Computed values

We ran ωB97M-V/SMD//B3LYP-D4 with no outer waters on the aqueous species Hf(C₉H₆NO)(OH)₅²⁻ (pentagonal bipyramidal, singlet, ligand bound by 1 phenolic O and 1 ring N; ligand, in any protonation state: 8-hydroxyquinolinate) and found that its Hf charge in Knizia's intrinsic atomic orbital scheme is 1.60 e, its intrinsic atomic orbital charge on the 8-hydroxyquinolinate ligand is -0.55 e, its IAO charge per coordinated OH group (avg.) is -0.61 e and its maximum hydrogen IAO charge is 0.372 e.